Computed values

crystal; symmetry; case; theory; result; observed
orthorhombic-I HfO2; #61; -; HSE06@PBE; calculated E_gap 5.86 eV; HfO2 (amorphous): band gap = 5.7 eV (electron energy loss spectroscopy)
Au2PtSnO4; #164; -; MACE-MPA-0 (machine-learned potential); K_0 104 GPa; -
Cu2InAlO4; P-3m1; -1% biaxial strain in the (10-10) plane; PBEsol; "strain energy 2.517 meV atom⁻¹; average in-plane normal stress (+ tensile, − compressive) -3.472 GPa"; -
KSbSe2; #13; -3% isotropic strain within the (100) plane; PBE; wavenumber of the lowest-lying optical phonon at the Brillouin zone centre (negative if imaginary) 25.04 cm⁻¹; -